Simulation summary

H1 N1 Si1 in P2₁3; r2SCAN; E_f -0.64 eV/atom
Bi1 F6 K1 Sr1 in P-6; HSE06; E_f -3.10 eV/atom
F6 Fe1 Li1 Mg1 in Cmm2; r2SCAN+U; E_f -3.15 eV/atom
B2 Ca2 Mg1 Ni7 in R3m; r2SCAN; E_f -0.31 eV/atom
Cu4 Sc1 Si4 Y1 in P4/mmm; PBE; E_f -0.55 eV/atom
Al2 Ba1 Ge1 Si1 in P4/mmm, nonmagnetic calculation; r2SCAN; E_f -0.42 eV/atom
Cl2 Mo1 Nb1 Zr2 in P4mm; rev-vdW-DF2; E_f -0.77 eV/atom
Tl3BS3 in C2/c; r2SCAN; E_f -0.49 eV/atom
Co1 Fe1 Mn1 in Pnma; r2SCAN; E_f 0.01 eV/atom
Cd1 La1 Sb2 in P4/nmm; r2SCAN; E_f -0.76 eV/atom
Ba3 Nb2 O12 Tc2 in Amm2; r2SCAN; E_f -2.72 eV/atom
F2 Hf1 O2 Rb2 in I4/mmm; HSE06; E_f -3.06 eV/atom
ordered PtCd₀.₅Zn₁.₅ in Cmmm; r2SCAN; E_f -0.46 eV/atom
F2 K1 Ni1 in P4/mmm; r2SCAN+U; E_f -2.06 eV/atom
As1 H1 La1 Ru1 in P4/nmm; r2SCAN; E_f -0.93 eV/atom
Rb2 Se1 in P4₂/mnm; PBE; E_f -0.98 eV/atom